diffusion of the Al self-interstitial along the coincidence interface of Al-terminated θ-CuAl2(001) with TiN(001), coincidence-site match of 1:4 surface cells, θ = 0°, TiN strain 0.3%, 0.3% | r2SCAN (remark: this method missed its lab check; an idealized interface; the defect's lowest form includes an antisite, and might come apart) | segregation energy relative to the same defect in bulk CuAl₂ (negative = favourable) -1.04 eV
diffusion of the Al vacancy along the coincidence interface of Al-terminated θ-CuAl2(001) with Ti(0001), matched at 3:15 surface cells, rotated by 15°, Ti strained by 0.1% and -3.6% | RPBE (remark: the same calculation in r2SCAN missed its lab check; an idealized interface; metastable, as the host can rebuild around the defect; not relaxed in its magnetic state; the interface was relaxed in a higher electronic state) | segregation energy relative to the same defect in bulk CuAl₂ (negative = favourable) -0.52 eV
diffusion of the Cu vacancy along the (211) twin boundary in θ-CuAl2 | PBEsol (remark: not checked against measurements) | segregation energy relative to the same defect in bulk CuAl₂ (negative = favourable) -0.33 eV
diffusion of the Cu self-interstitial along the coincidence interface of Al-terminated θ-CuAl2(001) with O-terminated α-quartz SiO2(0001), coincidence-site match of 3:5 surface cells, θ = 15°, SiO₂ strain 3.5%, -0.4% | RPBE (remark: the same calculation in r2SCAN missed its lab check; an idealized interface) | segregation energy relative to the same defect in bulk CuAl₂ (negative = favourable) -1.03 eV